Simulation summary

Calculations on the etch step (*GeH)(*Si)2Si(OH) + HCl(g) → (*GeH)(*Si)SiCl(OH) + *SiH (HCl breaking the Si-Si back bond) on Si0.5Ge0.5(100), with OH on each dimer's Si and H on its Ge, on alternate sides of the row (at a site where one Si atom starts bonded to O at 1.66, Si at 2.35, Si at 2.37, Ge at 2.47 Å, 1.22 nm² cell) with r2SCAN+rVV10 (remark: one random arrangement of the alloy) yield a silicon-chlorine distance in the transition-state geometry, for the bond that forms of 2.79 Å, a silicon-hydrogen distance in the transition-state geometry, for the bond that forms of 1.73 Å, a chlorine-hydrogen distance in the transition-state geometry, for the bond that breaks of 1.78 Å, a Si–Si distance at the saddle point, bond broken by the reaction of 2.70 Å and an ω_imag at the TS, lower bound on its absolute value of 517 cm-1. With r2SCAN+rVV10, we obtain for the etch step (*O)2SiF2 + Cl2(g) → (*O)SiClF2 + *OCl (Cl2 breaking the Si-O back bond) on SiO2(0001) (α-quartz) bearing 9.7 F nm⁻² (1.44 nm² cell) a silicon-chlorine distance in the transition-state geometry, for the bond that forms of 2.69 Å, an oxygen-chlorine distance in the transition-state geometry, for the bond that forms of 1.89 Å, a Cl–Cl distance at the saddle point, bond broken by the reaction of 2.28 Å, a silicon-oxygen distance in the transition-state geometry, for the bond that breaks of 3.01 Å and an ω_imag at the TS, lower bound on its absolute value of 101 cm-1.